DFT (r2SCAN) run on Hf2V2GeSi in P4mm, neutral V interstitial, 24-atom cell, from the pure elements finished: energy of formation = 5.03 eV
SevenNet-0 (machine-learned potential) run on (110)-oriented KCl surface, 11.3 Å film finished: surface energy σ = 0.28 J/m^2 [experiment: KCl (Fm-3m): mean surface energy = 0.11 J/m² (298 K)]
PBE+D3 run on K4ZnP2 in R-3m, (11-20) surface, 5.7 Å film (remark: doubtful: it includes the strain energy of another functional's geometry) finished: surface energy σ = 0.34 J/m^2
hybrid DFT (HSE06) run on (11-20)-oriented InGaAlAs3 surface in P3m1, 4.2 Å film finished: computed band-gap energy = 2.44 eV
PET-MAD-S 1.6 (machine-learned potential) run on Hf4TiCN4 in Cm, neutral vacancy on the hafnium sublattice (site 4 of 4), 30-atom cell, from the pure elements finished: energy of formation = 1.49 eV
SevenNet-0 (machine-learned potential) run on ZnSnO3 in C2/m finished: bulk modulus B_0 = 115 GPa
DFT (r2SCAN) run on A15 Mo3Ga in Pm-3n, substitutional lead impurity at the gallium site, 1 in 8 finished: unit-cell edge length a = 4.974 Å, average bond length at the dopant site (12 nearest neighbors) = 2.851 Å, volumetric strain based on volume per atom = 1.733 %
AM05+U run on YInAlGaO6 in R3, substitutional tin impurity at the indium site, 1 in 4 finished: maximum spin magnetic moment on a single atom = 0.305 μB
DFT (r2SCAN) run on NiIn2 in I4/mcm (remark: doubtful) finished: DOS within ~0.2 eV of E_F = 0.438 states/eV per atom
DFT-PBEsol run on SrTiO3 in P4/mmm, neutral vacancy on the titanium sublattice, under +1.5% of biaxial strain in the (001) plane, 30-atom cell finished: net spin magnetisation per cell = 4 μB, maximum spin magnetic moment on a single atom = 0.394 μB
DFT-PBE run on (010)-oriented GeSiO4 surface in Pc, 21.2 Å film finished: valence band maximum below the vacuum level = 8.04 eV
DFT-PBEsol run on (11-20)-oriented H2Cd2O2BrCl surface in P3m1, 5.5 Å film finished: computed min. direct gap = 2.659 eV
DFT-PBEsol run on Sc3RuC4 in Immm, (100) surface, 6.6 Å film finished: DOS within ~0.2 eV of E_F = 0.696 states/eV per atom
HSE06@PBE run on Na3LiS4 in P-6m2, (11-20) surface, 8.6 Å film finished: CBM depth below vacuum = 2.42 eV
DFT (r2SCAN) run on NbRu2Al in Fm-3m, (110) surface, 4.3 Å film finished: DOS within ~0.2 eV of E_F = 0.694 states/eV per atom
DFT-PBEsol run on (001)-oriented Ti2NbN3 surface in I4/mmm, 12.9 Å film finished: DOS within ~0.2 eV of E_F = 0.477 states/eV per atom
DFT-PBEsol run on In2Al2PSb3 in R3m finished: DOS within ~0.4 eV of E_F = 0.069 states/eV per atom
DFT-PBE run on Cd2ZnS3 in P3m1, Ga substituting for Zn, 1 in 4 finished: unit-cell edge length a = 4.098 Å, c lattice constant = 10.04 Å, average bond length at the dopant site (4 nearest neighbors) = 2.490 Å, volumetric strain based on volume per atom = 1.792 %
hybrid DFT (HSE06) run on Al4SbP3 in P-43m (remark: doubtful: it includes the strain energy of another functional's geometry) finished: alloy formation enthalpy from the F-43m parent compounds AlSb and AlP = 62.67 meV atom⁻¹
DFT-PBE run on (001)-oriented B20 RuSi surface, 4.7 Å film finished: average nearest-neighbor distance = 2.393 Å, z_max − z_min of the slab's atomic positions = 3.024 Å, shortest interatomic distance = 2.390 Å
DFT (LDA) run on (100)-oriented HfVO4 surface in Cmmm, 13.1 Å film finished: DOS within ~0.2 eV of E_F = 0.236 states/eV per atom, electron spin polarization in an energy window around E_F = 99.95 %, maximum spin magnetic moment on a single atom = 1.036 μB
HSE06@PBE run on (100)-oriented tetragonal HfO2 surface, 7.1 Å film finished: CBM depth below vacuum = 1.45 eV [experiment: HfO2 (phase not stated): electron affinity = 2.5 eV]
DFT-PBEsol run on Be2YNbSi2 in P-3m1, neutral vacancy on the yttrium sublattice, 24-atom cell finished: DOS within ~0.4 eV of E_F = 0.326 states/eV per atom
DFT-PBE run on NaCl-type YP finished: DOS within ~0.4 eV of E_F = 0.119 states/eV per atom